DFT results

At the HSE06+D3 level, C2INO (P-1) (at 8 GPa) shows a calculated smallest direct gap of 1.746 eV. As measured, FeSi2 (β-lebeauite, Cmce) has a formation enthalpy of -19.4 kcal/mol, or -0.28 eV/atom (298 K). According to DFT (PBEsol), FeSi₂ (iron silicide) (P4₂/mnm) has a formation energy of -0.3 eV/atom. At the r2SCAN meta-GGA level, MgPtNiZn intermetallic (I4̄m2) shows a formation energy of -0.5 eV/atom. At the DFT (PBEsol) level, MnRuAs₄ (manganese ruthenium arsenide) (P2/m) shows a bulk modulus of 154 GPa. According to r2SCAN meta-GGA, Ag3SbTe4 (I-42m) has a calculated band gap of 0.0 eV. According to DFT-LDA, Ti2NbAl9 (Fmmm) (remark: doubtful: it includes the strain energy of another functional's geometry) has a formation energy of -0.4 eV/atom. At the DFT (PBEsol) level, CsScCdBr₆ (cesium scandium cadmium bromide) (P312) (on the lattice of CsScCdCl6) shows a calculated smallest direct gap of 3.001 eV. According to DFT (PBEsol), Ta₂Nb₂CN (P3m1) (+2% biaxial strain in the (0001) plane, other dimensions held) has a lowest optical phonon at the zone centre (negative if imaginary) of 68.67 cm⁻¹. At the SCAN level, YScC (yttrium scandium carbide) (P2/m) (+2.4% uniaxial strain along [010]) shows a density of states within about 0.2 eV of the Fermi level of 0.774 states/eV per atom. At the r2SCAN+D3(BJ) level, Hf₂TeSe₃ (Cm) shows an energy of mixing from HfSe2 and HfTe2 in the P-3m1 structure of 7.986 meV/atom. According to HSE06+D3(BJ), C6H4ClNO2 (P1) (at 2 GPa) has a calculated smallest direct gap of 4.397 eV. According to EV93, Mg3HgS4 (Cmmm) has a calculated band gap of 0.6 eV. According to HSE06 hybrid DFT, Rb₂SrIn intermetallic (P4/mmm) has a calculated band gap of 0.0 eV. At the r2SCAN+rVV10 level, RhIr₂ intermetallic (P3̄m1) shows a density of states within about 0.2 eV of the Fermi level of 0.938 states/eV per atom and a mean Fermi velocity of 6.557 10⁵ m/s. According to r2SCAN meta-GGA, BaAg₂SiS₂Te₂ (C2) has a calculated band gap of 1.1 eV. According to WC, CuHf2Sb3 (P-4m2) has a density of states within about 0.2 eV of the Fermi level of 0.551 states/eV per atom.